Simulation summary

According to optB88-vdW, SrIr2P2 (space group I4/mmm) (+1.5% uniaxial strain along [110]) has a density of states within about 0.2 eV of the Fermi level of 0.405 states/eV per atom.
According to rev-vdW-DF2, WTiS2Se2 (space group P-6m2) (-2.4% biaxial strain parallel to (0001)) (remark: doubtful: the average over energy may be far from the value at the Fermi level itself, and can even change the other way) has a density of states within about 0.2 eV of the Fermi level of 0.367 states/eV per atom.
According to r²SCAN, CaIrGeSn (space group Cmc21) (under 2 GPa pressure) has a density of states within about 0.2 eV of the Fermi level of 0.345 states/eV per atom.
According to r²SCAN, ZrTa3 (space group Fm-3m) has a density of states within about 0.2 eV of the Fermi level of 1.458 states/eV per atom and a mean Fermi velocity of 4.800 10⁵ m/s.
At the GGA-PBEsol level, LaAg2GeSb (space group P4/nmm) shows a density of states within about 0.2 eV of the Fermi level of 0.155 states/eV per atom.
At the DFT-LDA level, Nb4Mo3Ni2 (space group P-3m1) shows a density of states within about 0.2 eV of the Fermi level of 1.129 states/eV per atom.
According to HSE, Hf4Ru3Zn (space group P4/mmm) has a density of states within about 0.2 eV of the Fermi level of 0.146 states/eV per atom.
At the r²SCAN level, YNi4InAl2 (space group R-3m) shows a density of states within about 0.2 eV of the Fermi level of 0.571 states/eV per atom, a shear modulus (Hill average) of 42.88 GPa, a Young's modulus (Hill average) of 110.6 GPa, an elastic constant C11 of 201.1 GPa, an elastic constant C12 of 79.44 GPa and an elastic constant C13 of 52.99 GPa.